{"formula": "Li₂PaPt₂", "sg": "R3̄m", "xc": "DFT (r2SCAN)", "nearest-neighbour spacing d(Li–Li) [Å]": 2.43, "minimum lithium–platinum bond distance d_min [Å]": 2.57, "minimum protactinium–platinum bond distance d_min [Å]": 2.85}
{"formula": "Ag2CuGeSe4", "sg": "I-4", "xc": "DFT (r2SCAN)", "minimum copper–selenium bond distance d_min [Å]": 2.38, "minimum germanium–selenium bond distance d_min [Å]": 2.39, "minimum silver–selenium bond distance d_min [Å]": 2.61}
{"formula": "Zr6Sn2C", "sg": "Fm-3m", "xc": "DFT (r2SCAN)", "minimum zirconium–carbon bond distance d_min [Å]": 2.29, "minimum zirconium–tin bond distance d_min [Å]": 3.20}
{"formula": "Ra3PbS4", "sg": "Pmmm", "xc": "r2SCAN+rVV10", "minimum lead–sulfur bond distance d_min [Å]": 3.11, "minimum radium–sulfur bond distance d_min [Å]": 3.17}
{"formula": "Ca₂PaH₈", "sg": "Immm", "xc": "DFT (r2SCAN)", "nearest-neighbour spacing d(H–H) [Å]": 2.14, "minimum protactinium–hydrogen bond distance d_min [Å]": 2.25, "minimum calcium–hydrogen bond distance d_min [Å]": 2.26}
{"formula": "CeVOTe₂", "sg": "C2/m", "xc": "DFT (r2SCAN)", "minimum vanadium–oxygen bond distance d_min [Å]": 2.12, "minimum cerium–oxygen bond distance d_min [Å]": 2.32, "minimum vanadium–tellurium bond distance d_min [Å]": 2.71}
{"formula": "CaNi₅Al₇", "sg": "Imm2", "xc": "DFT (r2SCAN)", "minimum nickel–aluminum bond distance d_min [Å]": 2.42, "minimum calcium–aluminum bond distance d_min [Å]": 2.83}
{"formula": "La₅CuAg₄", "sg": "P4/mmm", "xc": "DFT (r2SCAN)", "minimum lanthanum–copper bond distance d_min [Å]": 3.18, "minimum lanthanum–silver bond distance d_min [Å]": 3.29}
{"formula": "ordered K₀.₂Na₀.₈I", "sg": "Immm", "xc": "r2SCAN+rVV10", "minimum sodium–iodine bond distance d_min [Å]": 3.17, "minimum potassium–iodine bond distance d_min [Å]": 3.29}
{"formula": "LuCm(PO₄)₂", "sg": "I4̄m2", "xc": "DFT (r2SCAN)", "minimum phosphorus–oxygen bond distance d_min [Å]": 1.54, "minimum lutetium–oxygen bond distance d_min [Å]": 2.32, "closest curium–oxygen separation [Å]": 2.35}
{"formula": "Ni5Pt4", "sg": "C2/m", "xc": "DFT (r2SCAN)", "minimum nickel–platinum bond distance d_min [Å]": 2.55}
{"formula": "Ba₂MgSbAs", "sg": "Cmc2₁", "xc": "r2SCAN+rVV10", "minimum magnesium–arsenic bond distance d_min [Å]": 2.80, "minimum magnesium–antimony bond distance d_min [Å]": 2.87, "minimum barium–arsenic bond distance d_min [Å]": 3.29, "minimum barium–antimony bond distance d_min [Å]": 3.36}
{"formula": "CrFeIr₆", "sg": "P4/mmm", "xc": "DFT (r2SCAN)", "minimum chromium–iridium bond distance d_min [Å]": 2.68, "nearest-neighbour spacing d(Ir–Ir) [Å]": 2.68, "minimum iron–iridium bond distance d_min [Å]": 2.69}
{"formula": "Li2CeNpS4", "sg": "P2/m", "xc": "DFT (r2SCAN)", "minimum lithium–sulfur bond distance d_min [Å]": 2.78, "minimum neptunium–sulfur bond distance d_min [Å]": 2.82, "minimum cerium–sulfur bond distance d_min [Å]": 2.84}
{"formula": "HfV₂Se₆", "sg": "C2/m", "xc": "r2SCAN+rVV10", "minimum vanadium–selenium bond distance d_min [Å]": 2.44, "minimum hafnium–selenium bond distance d_min [Å]": 2.62}
{"formula": "LaAgSn", "sg": "Pnma", "xc": "DFT (r2SCAN)", "minimum silver–tin bond distance d_min [Å]": 2.81, "minimum lanthanum–silver bond distance d_min [Å]": 3.31}
{"formula": "CaNiAsN", "sg": "P4/nmm", "xc": "DFT (r2SCAN)", "minimum arsenic–nitrogen bond distance d_min [Å]": 1.80, "minimum nickel–arsenic bond distance d_min [Å]": 2.31, "minimum calcium–nitrogen bond distance d_min [Å]": 2.34}
{"formula": "Tl₂SmTbS₄", "sg": "P2/m", "xc": "r2SCAN+rVV10", "minimum terbium–sulfur bond distance d_min [Å]": 2.76, "minimum samarium–sulfur bond distance d_min [Å]": 2.80, "minimum thallium–sulfur bond distance d_min [Å]": 3.20}
{"formula": "hcp La", "sg": "P63/mmc", "xc": "DFT (r2SCAN)", "nearest-neighbour spacing d(La–La) [Å]": 3.79}
{"formula": "BaPdPtGe2", "sg": "I-4m2", "xc": "DFT (r2SCAN)", "minimum palladium–germanium bond distance d_min [Å]": 2.51, "minimum platinum–germanium bond distance d_min [Å]": 2.51, "minimum barium–germanium bond distance d_min [Å]": 3.56}
{"formula": "TiW₂", "sg": "Fmmm", "xc": "DFT (r2SCAN)", "nearest-neighbour spacing d(W–W) [Å]": 2.72, "nearest-neighbour spacing d(Ti–Ti) [Å]": 2.75}
{"formula": "In4CrCl6", "sg": "P4/mnc", "xc": "r2SCAN+U+rVV10", "minimum chromium–chlorine bond distance d_min [Å]": 2.38, "minimum indium–chlorine bond distance d_min [Å]": 2.98}
{"formula": "ZnNiAl4O8", "sg": "R3m", "xc": "r2SCAN+U", "minimum aluminum–oxygen bond distance d_min [Å]": 1.90, "minimum zinc–oxygen bond distance d_min [Å]": 1.94, "minimum nickel–oxygen bond distance d_min [Å]": 1.95}
{"formula": "PdV₃O₉", "sg": "C2/c", "xc": "DFT (r2SCAN)", "minimum vanadium–oxygen bond distance d_min [Å]": 1.63, "minimum palladium–oxygen bond distance d_min [Å]": 1.99}